First-principles data

[HSE06 hybrid DFT] zinc-blende AlP (F-43m): calculated smallest direct gap = 4.205 eV; vs experiment: smallest direct gap 3.62 eV
[HSE06@PBE] rhombohedral LaNaO₂(112̄0) (No. 166), 5.4 Å thin film: calculated smallest direct gap = 3.111 eV